First-principles data

At the transition-state theory on r²SCAN+rVV10 level, the reaction PhSH → S* + C6H5* + H* (in which further bonds part too; PhSH = benzenethiol) on bare W(110) surface (cell footprint 1.13 nm², gas pressure set to 10 Pa) (remark: this method missed its lab check on sticking probabilities; a lower path may exist; with estimated vibrations) shows a log10 of the prefactor of the reaction from the adsorbed state in s⁻¹ (250 °C) of 13.0 and a log10 of the rate constant of the reaction from the adsorbed state in s⁻¹ (250 °C) of 7.8.
According to optB88-vdW//r²SCAN+rVV10, the reaction MoO2Cl2 → MoO2Cl* + Cl* at a full inhibitor layer of butylphosphonic acid (bound by BuPO3H2 + OH* → PC4H10O3* + H2O; 3.3 per nm²) on OH-terminated amorphous HfO2 (6.7 OH nm⁻²) (cell footprint 1.19 nm²) (remark: not checked against measurements; an unconfirmed saddle; one patch of a glass that a learned potential made) has a transition-state energy (relative to the separated reactants) of -0.03 eV, an activation barrier (from the adsorbed state) of 0.74 eV and a shift of the transition-state energy by the inhibitor (inhibited less uninhibited surface, each at its best site) of 1.48 eV.